Computed values

According to kinetic Monte Carlo on r2SCAN (VASP), oxygen on Ti(0001), after 123 L of O2 at 400 K has a coverage of adsorbed oxygen of 0.84 ML.
At the kinetic Monte Carlo on the mean of r2SCAN and BEEF-vdW level, oxygen on the (111) face of rhodium after a 1-langmuir dose of O2 at 450 K shows a coverage of adsorbed oxygen of 0.10 ML.
According to kinetic Monte Carlo on PET-MAD (a learned potential), oxygen on Ru(0001), after 1000 L of O2 at 250 K has a coverage of adsorbed oxygen of 0.91 ML.
At the kinetic Monte Carlo on the mean of r2SCAN and BEEF-vdW level, oxygen on the (111) face of platinum after a 30-langmuir dose of O2 at 200 K (remark: a saddle wasn't confirmed) shows a coverage of adsorbed oxygen of 0.01 ML.
At the kinetic Monte Carlo on BEEF-vdW (VASP) level, oxygen on a monolayer of Rh on Pt(111), after 300 L of O2 at 600 K shows a coverage of adsorbed oxygen of 0.77 ML.
At the kinetic Monte Carlo on the mean of r2SCAN and BEEF-vdW level, oxygen on Pd(111), after 3 L of O2 at 350 K shows a coverage of adsorbed oxygen of 0.03 ML.
At the kinetic Monte Carlo on the mean of r2SCAN and BEEF-vdW level, oxygen on Ni(111), after 3 L of O2 at 300 K (remark: a bulk oxide is more stable) shows a coverage of adsorbed oxygen of 0.29 ML.
According to kinetic Monte Carlo on BEEF-vdW (VASP), oxygen on the (0001) face of cobalt after a 30-langmuir dose of O2 at 400 K has a coverage of adsorbed oxygen of 0.33 ML.
At the kinetic Monte Carlo on r2SCAN (VASP) level, the monolayer Pd/Ru(0001) surface with oxygen adsorbed from 1 L of O2 at 350 K shows a coverage of adsorbed oxygen of 0.00 ML.
At the kinetic Monte Carlo on BEEF-vdW (VASP) level, oxygen on the (111) face of iridium after a 100-langmuir dose of O2 at 300 K shows a coverage of adsorbed oxygen of 0.55 ML.
According to kinetic Monte Carlo on BEEF-vdW (VASP), oxygen on the (110) face of molybdenum after a 1000-langmuir dose of O2 at 250 K has a coverage of adsorbed oxygen of 1 ML.
At the kinetic Monte Carlo on the mean of r2SCAN and BEEF-vdW level, the monolayer Pd/Pt(111) surface with oxygen adsorbed from 1 L of O2 at 450 K (remark: a saddle wasn't confirmed) shows a coverage of adsorbed oxygen of 0.00 ML.
At the kinetic Monte Carlo on r2SCAN (VASP) level, the monolayer Mo/W(110) surface with oxygen adsorbed from 30 L of O2 at 400 K shows a coverage of adsorbed oxygen of 0.46 ML.
According to kinetic Monte Carlo on r2SCAN (VASP), oxygen on the (110) face of vanadium after a 300-langmuir dose of O2 at 250 K has a coverage of adsorbed oxygen of 0.99 ML.
According to kinetic Monte Carlo on r2SCAN (VASP), the monolayer Pt/Ru(0001) surface with oxygen adsorbed from 3 L of O2 at 350 K has a coverage of adsorbed oxygen of 0.00 ML.
At the kinetic Monte Carlo on r2SCAN (VASP) level, the monolayer Rh/Ru(0001) surface with oxygen adsorbed from 100 L of O2 at 300 K shows a coverage of adsorbed oxygen of 0.34 ML.
According to kinetic Monte Carlo on r2SCAN (our DFT code), the monolayer Pt/Ir(111) surface with oxygen adsorbed from 3 L of O2 at 350 K has a coverage of adsorbed oxygen of 0.00 ML.
At the kinetic Monte Carlo on BEEF-vdW (VASP) level, oxygen on a monolayer of Pd on Au(111), after 10 L of O2 at 450 K shows a coverage of adsorbed oxygen of 0.01 ML.